Calculated properties

Cu2CdSnSSe3 (Cm) by HSE06 → theoretical HOMO-LUMO gap 0.742 eV